First-principles data

GeSiTi (C2/c) was studied in r2SCAN, where its one-dimensional r.m.s. amplitude of vibration of titanium atoms at 0 K equals 0.039 Å, its one-dimensional r.m.s. amplitude of vibration of germanium atoms at 0 K equals 0.039 Å and its one-dimensional r.m.s. amplitude of vibration of silicon atoms at 0 K equals 0.050 Å.